Compound; Space group; Functional; Result
WTaSi; No. 62; DFT-r2SCAN; "interband imaginary permittivity ε″ at 3 eV 18; interband imaginary permittivity ε″ at 5 eV 12"
RhLaSe₃; No. 62; DFT-HSE06; "calculated smallest valence-to-conduction band separation at the same k-point 0.71 eV; calculated electronic band gap Eg with SOC included 0.65 eV"